Simulation summary

r2SCAN run on N5Ta4 (I4/m), Al_N, lowest-energy inequivalent site finished: Al Bader charge = 2.21 e, atomic magnetic moment of aluminum = 0.0 μB, defect relaxation volume = 1.5 Å3, shortest Al-N interatomic distance = 2.03 Å
r2SCAN on r2SCAN+rVV10 geometries run on bare, unpassivated (0001) surface of the α polymorph of Al2O3, surface Al atom (bonded to 3 O, and to Cl of the adsorbate; 0.2 Å above the adsorbate-free surface's top heavy atom; one of 3 alike) beside reacted SiHCl3 (split into Cl2HSi (on Al and O) and Cl (on Al)), at a coverage of 0.73/nm² (remark: other products may be lower) finished: ground-state q_Bader(Al) = 2.46 e, Bader charge of Al with the core hole (hole charge included) = 2.89 e, range (max − min) of Al 2p3/2 shifts over like atoms in the initial-state approximation = 0.34 eV